Computed values

Formula	Space group	Case	Method	Mean-field Néel temperature T_N from energy mapping [K]	Curie-Weiss temperature from energy mapping [K]	Magnon speed from a fit to the energies of magnetic configurations [km s⁻¹]
orthorhombic As₄Ba₂Mn₃	Amm2	transition: Néel	r²SCAN fit to orders	1336	-2276	44.3